## 4H-silicon carbide (P6_3mc), C-Mg pair (CSi–MgSi), 4H polytype, charge -1, spin 1/2, on the quasi-cubic site of Si and the quasi-cubic site of Si, about C1 symmetry, nucleus: C with 1 C at 1.67 Å and 3 Si at 1.92 to 1.94 Å, 2.5 Å from the atom with the most spin
DD-PBE0 on HSE06 geometries results
A_iso(¹³C): 35.8 MHz
b(¹³C) (where A∥ = a + 2b): 7.97 MHz
N↑ − N↓ in the atom's Voronoi cell: 0.070 electrons

## C (Fd-3m), O on C's site next to O on C's site, charge +1, spin 1/2, about Cs symmetry, nucleus: C with 4 C at 1.53 to 1.55 Å, 2.34 Å from the atom with the most spin
DD-PBE0 on HSE06 geometries results
A_iso(¹³C): 30.0 MHz
b(¹³C) (where A∥ = a + 2b): 3.26 MHz
N↑ − N↓ in the atom's Voronoi cell: 0.028 electrons